Simulation summary

r²SCAN+D3(BJ) gives copper indium telluride (space group No. 160) a D(E) averaged from about 0.2 eV below to about 0.2 eV above EF of 0.087 states/eV per atom and an E − E(I-42d) of 50.70 meV atom⁻¹.